We ran HSE06 on r²SCAN+rVV10 geometries on the tetragonal P42/nmc phase of Hf0.5Zr0.5O2 with Al (3.12% of cation sites) and Gd (3.12% of cation sites), charge-balanced by vacancies on 1.56% of the O sublattice (fully relaxed, single Hf15Zr15AlGdO63 SQS) (remark: not checked against measurements; 4f levels left out) and found that its calculated bandgap energy (counting any defect levels) is 5.8 eV.
We ran HSE06 on r²SCAN+rVV10 geometries on Hf0.5Zr0.5O2 + 12.5 at.% Ce (cation basis), orthorhombic Pbca, antipolar (in-plane lattice fixed to the polar phase's (111) plane at 0% biaxial strain, most stable orientation of this phase, one Hf14Zr14Ce4O64 special quasirandom structure) (remark: not checked against measurements) and found that its calculated bandgap energy (counting any defect levels) is 4.0 eV.
When rock-salt GaN co-doped with 16.7 at.% Be and 16.7 at.% Ge (cation basis) (fully relaxed, single Ga32Be8Ge8N48 SQS) is calculated with HSE06 on r²SCAN+rVV10 geometries (remark: this method missed its lab check), the calculated bandgap energy (counting any defect levels) is 2.2 eV.
When t-Hf0.5Zr0.5O2 (P42/nmc) (in-plane lattice fixed to the polar phase's (101) plane at -2% biaxial strain, most stable orientation of this phase, one Hf16Zr16O64 special quasirandom structure) is calculated with HSE06 on r²SCAN+rVV10 geometries (remark: not checked against measurements), the calculated bandgap energy is 6.0 eV.
We ran HSE06 on r²SCAN+rVV10 geometries on polar orthorhombic (Pca21) Hf0.25Zr0.75O2 with Al on 6.25% of the cation sites and compensating vacancies on 1.56% of the O sites (fully relaxed, one Zr23Hf7Al2O63 SQS, lowest unconstrained polarization switching pathway found for 32 f.u.) and found that its calculated bandgap energy (at the transition state) is 5.1 eV.
We ran HSE06 on r²SCAN+rVV10 geometries on polar orthorhombic (Pca21) Hf0.5Zr0.5O2 with Ba on 3.12% of the cation sites and compensating vacancies on 1.56% of the O sites (ε = 0% (biaxial), (001) film, Zr16Hf15BaO63 SQS supercell, uniform P reversal, oxygen moving across the cation planes via a Pbcm structure) and found that its calculated bandgap energy (at the transition state) is 5.1 eV.
We ran HSE06 on r²SCAN+rVV10 geometries on the (110) 180° domain wall in orthorhombic Pca21 HfO2 (same tetragonal pattern on both sides of the wall, polar layers in register) (remark: not checked against measurements) and found that its calculated bandgap energy (with the walls, on the supercell's k-mesh) is 6.1 eV, its ΔEv (relative to single domain) is 0.08 eV and its CBO relative to a single domain is 0.03 eV.
When (In, Gd)-codoped w-AlN with In on 8.33% and Gd on 8.33% of cation sites (fully relaxed, single Al40In4Gd4N48 SQS) is calculated with HSE06 (remark: this method missed its lab check; 4f levels left out), the calculated bandgap energy (counting any defect levels) is 4.2 eV.
We ran HSE06 on r²SCAN+rVV10 geometries on tetragonal (P42/nmc) HfO2:Sr with Sr at a cation-site fraction of 6.25% and compensating V_O at an O-site fraction of 3.12% (in-plane lattice fixed to the polar phase's (111) plane at 0% biaxial strain, most stable orientation of this phase, one Hf30Sr2O62 special quasirandom structure) (remark: not checked against measurements; the tetragonal cell is distorted, and is tetragonal only on average) and found that its calculated bandgap energy (counting any defect levels) is 5.9 eV.
When iron-doped wurtzite AlN (8.33% of cation sites) (stress-free, single Al44Fe4N48 special quasirandom structure, collective polarization reversal through the hexagonal-BN-like intermediate) is calculated with HSE06 on r²SCAN+rVV10 geometries (remark: an electronic state is unsure), the calculated bandgap energy (at the transition state) is 2.1 eV.
When Gd:ZrO2 in the antipolar Pbca phase, 12.5 cation% Gd, with compensating V_O on 3.12% of O sites (in-plane lattice fixed to the polar phase's (111) plane at 0% biaxial strain, most stable orientation of this phase, one Zr28Gd4O62 special quasirandom structure) is calculated with r2SCAN (remark: not checked against measurements; 4f levels left out), the calculated bandgap energy (counting any defect levels) is 4.1 eV.
When anatase TiO2 with 1 C for Ti in 16 formula units (stress-free, space group P1) is calculated with HSE06 on r²SCAN+rVV10 geometries (remark: not checked against measurements), the calculated bandgap energy is 3.7 eV.